Calculated properties

compound	symmetry	functional	shear modulus [GPa]	Young's modulus [GPa]	Poisson ratio	density [g/cm³]	hydrostatic bulk modulus [GPa]	universal anisotropy index
MnNi$_2$Zn	Fm-3m	r2SCAN meta-GGA	79.1	204	0.29	8.30	163	2.1
groatite (NaCaMn$_2$(HPO$_4$)$_2$(PO$_4$))	-	r²SCAN+U	39.9	104	0.30	3.23	87.4	0.40
TiAu$_4$Zn	C2/m	r2SCAN meta-GGA	35.5	98.8	0.39	15	147	4.2
Mg$_2$MnTaO$_6$	P1	r²SCAN+U	90.2	230	0.28	5.95	167	0.23